[r²SCAN+U] BaLa3Mn4O12 in Pmm2: states at the Fermi level = 0.086 per eV per atom
[r2SCAN] BaRhCu in P-6m2: states at the Fermi level = 0.27 per eV per atom
[r2SCAN] Y2Pt2Ga in Immm: states at the Fermi level = 0.50 per eV per atom
[r2SCAN] Pd7Au3In in P1: states at the Fermi level = 0.42 per eV per atom
[r2SCAN] La2Pd3CuSb4 in P-4m2: states at the Fermi level = 0.33 per eV per atom
[r2SCAN] WFe5 in F-43m: states at the Fermi level = 0.94 per eV per atom
[r2SCAN] Li3La2AlSn4 in P-4m2: states at the Fermi level = 0.091 per eV per atom
[r2SCAN] CoIr7 in Fm-3m: states at the Fermi level = 0.76 per eV per atom
[r2SCAN] LiCoAs in P4/nmm: states at the Fermi level = 0.54 per eV per atom
[r2SCAN] YSc2MgAu4 in R-3m: states at the Fermi level = 0.45 per eV per atom
[r²SCAN+rVV10] CsNiScS3 in P21/m: states at the Fermi level = 0.25 per eV per atom
[r2SCAN] YNb2Co9 in R-3m: states at the Fermi level = 1.14 per eV per atom
[r2SCAN] Ti3CTe in Cmcm: states at the Fermi level = 0.57 per eV per atom
[r2SCAN] Nb2NiB3 in Fmmm: states at the Fermi level = 0.18 per eV per atom
[r2SCAN] Pd7Zn3 in C2/m: states at the Fermi level = 0.40 per eV per atom
[r²SCAN+rVV10] InSnSb in Cm: states at the Fermi level = 0.38 per eV per atom